Calculated properties

We ran r2SCAN+U shifted to the HSE06 gap on NaCoF$_{3}$ (space group No. 63) and found that its energy at which direct absorption first reaches 1 per micrometre is 5.11 eV, its computed onset energy in excess of the band gap E$_{g}$ is 0.11 eV, its energy at which direct absorption first reaches 10 per micrometre is 7.23 eV, its α$_{direct}$ at λ = 589 nm is 0.00 per μm and its η$_{max}$ of an ideal 0.5 μm thick solar cell (direct transitions only) is 0.0 %. We ran r2SCAN on SrPt$_{2}$SnGe (space group No. 129) and found that its real part of the dielectric constant at a wavelength of 633 nm is -8.6 and its imaginary part of the dielectric function at 633 nm is 16. We ran r2SCAN on Pa$_{4}$PuO$_{10}$ (space group No. 166) and found that its average volume of protactinium atoms by Bader partitioning is 16.0 Å^3, its average volume of plutonium atoms by Bader partitioning is 17.1 Å^3 and its average volume of oxygen atoms by Bader partitioning is 12.3 Å^3. We ran r2SCAN on Zr5Ga2Sb2 (space group Cmce) and found that its ρλ figure of merit along the worst transport axis is 27.6 ×10⁻¹⁶ Ω m². When C$_{17}$H$_{16}$INO$_{2}$ (space group No. 4) is calculated with r2SCAN+rVV10 shifted to the HSE06 gap, the refractive index n (λ → ∞) is 1.80, the electronic contribution to the dielectric constant is 3.23, the index of refraction at 589 nm is 1.85, the long-wavelength birefringence is 0.091, the Δn at 589 nm is 0.095 and the Abbe value is 19. When Sc2RuPt (space group P4/mmm) is calculated with r2SCAN, the Bader partial charge averaged over Sc sites is 1.59 e, the Bader partial charge averaged over Ru sites is -1.35 e and the Bader partial charge averaged over Pt sites is -1.82 e. When CsTlSnO$_{3}$ (space group No. 15) is calculated with r2SCAN, the volume is 22 Å3/atom. We ran r2SCAN+rVV10 on Cs$_{3}$AuBrF (space group No. 11) and found that its n(F 2p) per atom summed over filled states is 5.8 and its centre of gravity of the occupied F 2p states with respect to the top of the valence band is -1.54 eV. When Cs$_{4}$AmO$_{6}$ (space group No. 167) is calculated with r2SCAN, the hull distance is 7 meV per atom, the energy of cohesion is 3.78 eV atom⁻¹, the theoretical density is 5.47 g/cm³ and the heat of formation with spin-orbit effects included is -1.881 eV atom⁻¹. We ran r2SCAN on Zr3Fe8Ga (space group P3m1) and found that its plasma frequency is 2.18 eV, its root-mean-square Fermi velocity is 2.22 ×10⁵ m/s, its λ × ρ$_{0}$ is 27.6 ×10⁻¹⁶ Ω m², its smallest intraband plasma frequency is 2.12 eV, its largest intraband plasma frequency is 2.21 eV and its product of resistivity and electron mean free path along the most favourable axis is 27.0 ×10⁻¹⁶ Ω m². We ran r2SCAN on Ti$_{6}$MnFe (space group No. 139) and found that its Neel temperature is 241 K, its T$_{MF}$ is 395 K, its Weiss constant θ is -384 K, its magnon bandwidth is 195 meV, its maximum magnon velocity is 68 km s⁻¹ and its magnon velocity (minimum) is 34 km s⁻¹. We ran r2SCAN+rVV10 on Y$_{6}$FeBi$_{2}$ (space group No. 189) and found that its principal component of the electric field gradient at the iron site is 3.25 ×10²¹ V/m², its electric field gradient asymmetry η at the iron nucleus is 0.57, its principal component of the electric field gradient at the bismuth site is -4.99 ×10²¹ V/m², its electric field gradient asymmetry η at the bismuth nucleus is 0.22, its magnitude of C$_{Q}$(Bi) is 50.9 MHz and its position of the highest-frequency peak in the bismuth NQR spectrum is 8.44 MHz. We ran r2SCAN on HfZrPd$_{2}$Cu$_{2}$Ga$_{2}$ (space group No. 115) and found that its interband imaginary permittivity ε″ at 0.5 eV is 5.9, its interband imaginary permittivity ε″ at 0.75 eV is 24, its interband imaginary permittivity ε″ at 1 eV is 29, its interband imaginary permittivity ε″ at 1.25 eV is 29, its interband imaginary permittivity ε″ at 1.5 eV is 25 and its interband imaginary permittivity ε″ at 2 eV is 17. When TiRhEu2O6 (space group No. 12) is calculated with r2SCAN, the net magnetization is 1.3 Bohr magnetons per atom. When RbNa$_{3}$Cu$_{2}$P$_{2}$ (space group No. 6) is calculated with r2SCAN shifted to the HSE06 gap, the refractive index n (λ → ∞) is 2.70, the electronic contribution to the dielectric constant is 7.27, the index of refraction at 589 nm is 3.30, the long-wavelength birefringence is 0.704, the Δn at 589 nm is 1.349 and the energy at which direct absorption first reaches 1 per micrometre is 1.57 eV. When Pd$_{2}$Ag$_{3}$Au$_{6}$ (space group No. 12) is calculated with r2SCAN, the n(Pd 4d) per atom summed over filled states is 9.5, the occupied Pd 4d band center relative to the Fermi level is -2.16 eV, the n(Ag 4d) per atom summed over filled states is 9.9, the occupied Ag 4d band center relative to the Fermi level is -4.54 eV, the n(Au 5d) per atom summed over filled states is 9.8 and the occupied Au 5d band center relative to the Fermi level is -4.24 eV. When MgZnO$_{2}$ (space group No. 33) is calculated with r2SCAN shifted to the HSE06 gap, the n (E ∥ a, λ = 589 nm) is 1.80, the refractive index along the b axis at 589 nm is 1.80 and the refractive index n$_{c}$ at 589 nm is 1.81. When TmPd2Si (space group Pnma) is calculated with r2SCAN, the plasma frequency is 2.54 eV, the root-mean-square Fermi velocity is 3.72 ×10⁵ m/s, the λ × ρ$_{0}$ is 30.5 ×10⁻¹⁶ Ω m², the smallest intraband plasma frequency is 2.07 eV, the largest intraband plasma frequency is 3.13 eV and the product of resistivity and electron mean free path along the most favourable axis is 20.6 ×10⁻¹⁶ Ω m². When Ni$_{2}$GaGe$_{3}$ (space group No. 20) is calculated with r2SCAN, the heat of formation is -0.2 eV atom⁻¹. When Cs$_{2}$TlNi$_{2}$F$_{7}$ (space group No. 139) is calculated with r2SCAN+U, the principal component of the electric field gradient at the nickel site is -3.22 ×10²¹ V/m², the electric field gradient asymmetry η at the nickel nucleus is 0.00, the magnitude of C$_{Q}$(Ni) is 12.6 MHz and the position of the highest-frequency peak in the nickel NQR spectrum is 6.31 MHz. When Ba$_{2}$YBiO$_{6}$ (space group No. 12) is calculated with r2SCAN shifted to the HSE06 gap, the refractive index n (λ → ∞) is 2.01, the electronic contribution to the dielectric constant is 4.06, the index of refraction at 589 nm is 2.06, the long-wavelength birefringence is 0.013, the Δn at 589 nm is 0.014 and the Abbe value is 27. When MnIr$_{4}$ (space group No. 87) is calculated with r2SCAN, the volume is 14 Å3/atom. When SrRuVO$_{6}$ (space group No. 143) is calculated with r2SCAN shifted to the HSE06 gap, the computed onset energy in excess of the band gap E$_{g}$ is 0.05 eV, the energy at which direct absorption first reaches 10 per micrometre is 2.88 eV, the α$_{direct}$ at λ = 589 nm is 0.00 per μm and the η$_{max}$ of an ideal 0.5 μm thick solar cell (direct transitions only) is 9.6 %. We ran r2SCAN+rVV10 shifted to the HSE06 gap on C$_{13}$H$_{10}$N$_{4}$O (space group No. 2) and found that its index of refraction at 589 nm along a principal axis tilted 37° from b is 1.55, its n(589 nm) at 32° from c is 1.97 and its refractive index at 589 nm for light polarized at 43° to a is 2.66.